Calculated properties

CrTiCN in R3m, no. 160
functional: PET-OMat-S (machine-learned potential)
remark: not the ground state; without LO-TO splitting
highest zone-center phonon frequency: 666 cm-1